Computed values

Li2Mn3O8Sb in C2/m | vdW-DF | energy of formation: -1.95 eV/atom
CaO6PbZr2 in P4/mmm | PBE | energy of formation: -2.79 eV/atom
AgCl6Cs2La in Fm-3m | PBE | energy of formation: -1.91 eV/atom
MoReTe4 in P-6m2 | rev-vdW-DF2 | energy of formation: -0.01 eV/atom
ordered Sr0.5Ca0.5HfO3 in Fm-3m | SevenNet-l3i5 (machine-learned potential) | energy of formation: -3.31 eV/atom
As2In3Sb in P3m1 | SevenNet-0 (machine-learned potential) | energy of formation: -0.18 eV/atom
Co2NiPt in I4/mmm | SevenNet-0 (machine-learned potential) | energy of formation: -0.06 eV/atom
Si2VW in Pmmm | PBE | energy of formation: -0.07 eV/atom
N8Si3Zr3 in P-6 | PBE | energy of formation: -1.05 eV/atom
NbS2Te2W, freestanding sheet | LDA (remark: doubtful: it includes the strain energy of another functional's geometry) | energy of formation: -0.59 eV/atom
N3Nb2V in C2/m | PBE (remark: doubtful: it includes the strain energy of another functional's geometry) | energy of formation: -0.96 eV/atom
ClCuLaP in R3m | revPBE | energy of formation: -0.93 eV/atom
AlCo4Fe2Ge in P4/nmm | PBE | energy of formation: -0.27 eV/atom
ordered Hg0.375Zn0.625Se in P3m1 | PBE | energy of formation: -0.49 eV/atom
S3SeSnW in Ima2 | PBEsol | energy of formation: -0.44 eV/atom
Fe3Mn in P-6m2 | PBE (remark: doubtful: it includes the strain energy of another functional's geometry) | energy of formation: 0.19 eV/atom
CoPdPt2Si8 in R-3m | PBE | energy of formation: -0.38 eV/atom
Gd5In11Ni6 in Cmmm | PBE+U | energy of formation: -0.40 eV/atom
ordered Mg0.5Cd0.25Zn0.25O in Cm | MACE-MPA-0 (machine-learned potential) | energy of formation: -2.04 eV/atom
Co2PdSi8Ti in P4/mmm | MACE-MPA-0 (machine-learned potential) | energy of formation: -0.34 eV/atom
Cl3Ge2Mg2N3 in R3 | PBEsol+D3 (remark: doubtful: it includes the strain energy of another functional's geometry) | energy of formation: -0.89 eV/atom
Al2Ga3N6Sc in P3m1 | PBE | energy of formation: -0.97 eV/atom
C3Ge2Hf3Sn2 in R3m | optB88-vdW (remark: doubtful: it includes the strain energy of another functional's geometry) | energy of formation: 0.12 eV/atom
PScSe2Te2 in P-6m2 | PBE+D3(BJ) | energy of formation: -0.45 eV/atom